* LaNiAgAl₅ (No. 44): r²SCAN energy of formation -0.44 eV/atom
* Ba₅Pu₃O₁₂ (No. 189): r²SCAN calculated whole band gap of the insulating spin 2.86 eV
* PdV₂S₅ (No. 12): r²SCAN volume 17.6 Å³/atom
* C₆H₁₂CaO₁₂S₂ (No. 2): r²SCAN+rVV10 electrons per atom (filled shells, H 1s) 0.4, band centre from the valence band top (filled shells, H 1s) -7.17 eV, electrons per atom (filled shells, C 2p) 2.8, band centre from the valence band top (filled shells, C 2p) -5.01 eV, electrons per atom (filled shells, O 2p) 4.9, band centre from the valence band top (filled shells, O 2p) -4.07 eV
* SiTe (No. 5): r²SCAN+rVV10 hole mass (along b) 0.17 m_e, hole mass (at 4° from [10−1]) 1.0 m_e, hole mass (at 12° from [101]) 2.0 m_e
* NbW₃ (No. 225): r²SCAN colour CIELAB (L*) 79, colour CIELAB (a*) 3, colour CIELAB (b*) 2, colour CIELAB (C*) 3
* Ca₂Au₅Si₂ (No. 123): r²SCAN colour CIELAB (L*) 82, colour CIELAB (a*) 0.00, colour CIELAB (b*) 0.00, colour CIELAB (C*) 1
* Na₂NiSi₄O₁₀ (No. 2): HSE calculated least direct gap 5.05 eV
* Pd₄P (No. 6): r²SCAN mean Bader basin volume (Pd) 15.7 Å³, mean Bader basin volume (P) 11.2 Å³
* AcPdTeO6 (P-31c): r²SCAN shifted to the HSE06 gap refractive index at 589 nm (across c) 2.39, refractive index at 589 nm (along c) 2.06
* HoFe6Ga6 (Immm): r²SCAN energy of formation -0.28 eV/atom
* La2RhGa7 (P-4m2): r²SCAN reflectance (450 nm) 56 %, reflectance (550 nm) 63 %, reflectance (633 nm) 65 %, reflectance (650 nm) 65 %
* Cs₂TaBr₂Cl₄ (No. 139): r²SCAN+rVV10 sizes of spin moments (with spin-orbit coupling, Ta) 0.54 μB, net spin moment (with spin-orbit coupling) 0.98 μB per formula unit
* C₁₈H₂₀CuN₆O₈ (No. 2): r²SCAN+rVV10 shear modulus 11.6 GPa, Young's modulus 30.4 GPa, Poisson ratio 0.31, density 1.84 g/cm³, hydrostatic bulk modulus 16.7 GPa, universal anisotropy index 12
* Y2C (Cmcm): r²SCAN (remark: elastically unstable) elastic constant (C11) 162 GPa, elastic constant (C12) 16.0 GPa, elastic constant (C13) 27.4 GPa, elastic constant (C22) 78.4 GPa, elastic constant (C23) 42.8 GPa, elastic constant (C33) 141 GPa
* C14H28Li4O20 (P-1): r²SCAN+rVV10 hole mass (at 3° from a) 6.5 m_e, hole mass (at 9° from c) 11 m_e
* MgNi2O4 (Pnma): r²SCAN+U nearest neighbours (Ni–O) 1.89 Å, nearest neighbours (Mg–O) 2.14 Å
* TaNb₂Mo (No. 139): r²SCAN states at the Fermi level per eV per atom of its element (Ta 5d) 0.83, states at the Fermi level per eV per atom of its element (Nb 4d) 0.97, states at the Fermi level per eV per atom of its element (Mo 4d) 0.91
* Ni₂InTe (No. 57): r²SCAN plasma frequency 3.95 eV, rms Fermi velocity 4.08 ×10⁵ m/s, resistivity times mean free path 14.2 ×10⁻¹⁶ Ω m², lowest plasma frequency 3.63 eV, highest plasma frequency 4.15 eV, resistivity times mean free path along best axis 12.1 ×10⁻¹⁶ Ω m²
* trigonal BaSi2 (P-3m1): r²SCAN states at the Fermi level per eV per atom of its element (Ba 5d) 0.32, states at the Fermi level per eV per atom of its element (Si 3p) 0.18
* CaScCu2 (P4/mmm): r²SCAN resistivity times mean free path along worst axis 11.8 ×10⁻¹⁶ Ω m²
* LaY₂Ni₄In₂ (No. 12): r²SCAN permittivity at 633 nm (ε1) -2.7, permittivity at 633 nm (ε2) 18
* InCrS2 (Cm): r²SCAN bulk modulus 27 GPa
* Ba₃Mn₂S₇ (No. 139): r²SCAN resistivity times mean free path along worst axis 271 ×10⁻¹⁶ Ω m², spin polarisation of current 87 %
* ZrTeS₂ (No. 11): r²SCAN+rVV10 electron mass within layers 0.14 m_e, electron density of states mass 0.57 m_e, effective density of conduction states at 300 K 1.1e+19 per cm³, distance to the next conduction band 0.46 eV, hole mass 0.45 m_e, hole mass within layers 0.34 m_e
* Bi₂Ti₄O₁₁ (No. 15): r²SCAN mean Bader basin volume (Bi) 19.0 Å³, mean Bader basin volume (Ti) 6.9 Å³, mean Bader basin volume (O) 13.0 Å³
* Ta5W (Cmmm): r²SCAN reflectance (450 nm) 45 %, reflectance (550 nm) 44 %, reflectance (633 nm) 47 %, reflectance (650 nm) 49 %
* RbPO₃ (No. 14): r²SCAN bulk over shear modulus 2.02, longitudinal sound speed 3.87 km/s, transverse sound speed 2.11 km/s, mean sound speed 2.36 km/s, Debye temperature 268 K, minimum lattice thermal conductivity 0.66 W/(m K)
* SrLaSn₆ (No. 166): r²SCAN interband ε2 (3 eV) 12, interband ε2 (5 eV) 5.7
* NaAmTiO₄ (No. 11): r²SCAN states at Fermi level with spin-orbit coupling 0.21 per eV per atom
* LiVSeS (No. 186): r²SCAN quadrupole coupling size (V) 4.39 MHz, highest NQR line (V) 0.912 MHz, field gradient Vzz (Se) -4.86 ×10²¹ V/m², field gradient's asymmetry (Se) 0.14, field gradient Vzz (S) -2.36 ×10²¹ V/m², field gradient's asymmetry (S) 0.13
* CdZn₂AsI₃ (No. 6): r²SCAN+rVV10 shifted to the HSE06 gap refractive index at 589 nm (nearly perpendicular to the bc plane) 2.52, refractive index at 589 nm (along b) 2.56, refractive index at 589 nm (at 8° from c) 2.59